Calculated properties

According to HSE06, BrGa (space group Pnma) has a computed direct gap Eg^dir of 1.98 eV.
According to HSE06, Ba₂C₂F₂O₄ (space group C2/m) has a computed direct gap Eg^dir of 5.51 eV.